compound	system	functional	remark	log10(net TOF / s⁻¹) at 150 °C, without competing reactions	log10(net TOF / s⁻¹) at 250 °C, without competing reactions	log10(net TOF / s⁻¹) at 350 °C, without competing reactions
amorphous SiO2 with 4.1 OH per nm²	reaction O-H* + Hf(NMe2)4 → O-Hf(NMe2)3* + HNMe2 (Hf(NMe2)4 = tetrakis(dimethylamido)hafnium) at a full inhibitor layer of trimethoxy(phenyl)silane (bound by SiPh(OMe)3 + H* → SiC8H11O2* + CH4O; 2.1 per nm²), less one molecule per cell,, 1.45 nm² cell, gas at 10 Pa	transition-state theory on r2SCAN+rVV10	not checked against measurements; a higher saddle may lie on the way; an unconfirmed saddle; one patch of a glass that a learned potential made; the reference layer relaxed to a lower form; the slab has a lower form; with estimated vibrations	4.0	2.9	1.8
bare (110) face of tungsten	reaction HfCp(NMe2)3 → C11H22HfN3* + H* (by C-H scission; HfCp(NMe2)3 = (cyclopentadienyl)tris(dimethylamido)hafnium) at a full inhibitor layer of trimethylamine (bound by NMe3 → C3H8N* + ½ H2; 3.4 per nm²), less one molecule per cell,, 1.48 nm² periodic slab, gas held at 10 Pa	transition-state theory on r2SCAN+rVV10	not checked against measurements; assumes that the H is carried off; with estimated vibrations	-3.8	-4.5	-4.9
bare (0001) face of ruthenium	reaction Hf(NMe2)4 → Hf(NMe2)3* + NMe2* (Hf(NMe2)4 = tetrakis(dimethylamido)hafnium) at a full inhibitor layer of hexamethyldisilazane (bound by SiMe3(NHSiMe3) → Si2C6H18N* + ½ H2; 1.9 per nm²), 1.57 nm² periodic slab, gas held at 10 Pa	transition-state theory on optB88-vdW//r2SCAN+rVV10	not checked against measurements; an unconfirmed saddle; the inhibitors move aside, over an unknown barrier; the product can fall back, so it assumes a further step that takes 1 s; with estimated vibrations	-19.1	-19.3	-19.4
β-Si₃N₄(0001) surface terminated with 6.0 OH nm⁻² and 6.0 NH nm⁻²	reaction O-H* + Ru(tmm)(CO)3 → O-Ru(CO)3(tmm·H)* (Ru(tmm)(CO)3 = tricarbonyl(trimethylenemethane)ruthenium) at a full inhibitor layer of bis(dimethylamino)dimethylsilane (bound by SiMe2(NMe2)2 + H* → SiC4H12N* + C2H7N; 2.0 per nm²), 1.50 nm² periodic slab, gas held at 10 Pa	transition-state theory on rev-vdW-DF2//r2SCAN+rVV10	not checked against measurements; a structure isn't fully relaxed; from a constrained structure, not a true saddle; the final products' energy is unknown; the slab has a lower form; with estimated vibrations	-46.8	-38.0	-32.0